DFT results

| Compound | Space group | System | Functional | Remark | Surface energy per unit area [J/m2] |
|---|---|---|---|---|---|
| SnBi<sub>2</sub>Sb<sub>2</sub> | P-3m1 | (01-11) face | r²SCAN | - | 0.34 |
| RbAgCdTe<sub>2</sub> | Cccm | (041) face | r2SCAN+rVV10 | - | 0.40 |
| CaMnB<sub>4</sub> | Pbam | (010) face | r²SCAN | - | 2.51 |
| chalcopyrite AgAlSe2 | I-42d | (101) surface | r²SCAN | - | 0.41 |
| Tl<sub>2</sub>NiAs<sub>4</sub>Se<sub>8</sub> | P-1 | (010) face, spin-paired calculation | r2SCAN+rVV10 | perhaps lowered by a distortion | 0.31 |
| ScWC2 | P63/mmc | (10-13) surface | r²SCAN | - | 2.26 |
| Pb2Bi2Ti4O13 | Imm2 | (100) surface | r²SCAN | - | 0.75 |
| Dy<sub>2</sub>ZnTiO<sub>6</sub> | Pm | (010) face | r²SCAN | - | 1.25 |
| ScSiS<sub>3</sub> | R-3 | (0001) face | r²SCAN | - | 0.04 |
| patronite vanadium tetrasulphide | C2/c | (10-1) face | r2SCAN+rVV10 | - | 0.18 |
| Lu4Zr3O12 | P-1 | (111) surface | r2SCAN+rVV10 | - | 1.20 |
| CaGe(BO3)2 | R-3 | (10-14) surface | r²SCAN | - | 0.81 |
| Ru<sub>5</sub>Si<sub>3</sub> | Pbam | (031) face | r²SCAN | - | 2.34 |
| LiBaAgSiTe<sub>4</sub> | I-4 | (121) face | r²SCAN | - | 0.33 |
| Ca<sub>6</sub>Pb<sub>2</sub>ON | Fm-3m | (331) face | r²SCAN | - | 1.02 |
| NiAs-type MgPo | P63/mmc | (11-20) surface | r2SCAN+rVV10 | - | 0.49 |